DFT results

r2SCAN+rVV10 gives Tl2BiGaI6 in R3 a volume of 42.8 Å³ per atom.
DFT-r2SCAN gives Ni2AuSn in Fm-3m a volume of 14.4 Å³ per atom.